Calculations on the etch step (*O)3SiBr + HCl(g) → (*O)2SiBrCl + *OH (HCl breaking the Si-O back bond) on low-cristobalite SiO2(101) carrying 4.9 single silanol (≡Si–OH) sites per nm² (simulation cell of 1.63 nm²) with r2SCAN+rVV10 (remark: charges from the smooth valence density) yield a total Bader charge of the atoms that came from the gas (at the transition state) of -0.06 e and a total Bader charge of the atoms that came from the gas (with the products adsorbed) of -0.05 e.